Simulation summary

- RhFeMnGe (F-43m): GGA-PBEsol density of states within about 0.2 eV of the Fermi energy 0.638 states/eV per atom, mean Fermi speed 1.789 10⁵ m/s, spin polarisation in the vicinity of the Fermi level 89.10 %, arithmetic mean of the Voigt and Reuss shear moduli 91.47 GPa, VRH Young's modulus 242.3 GPa, stiffness matrix element C11 310.2 GPa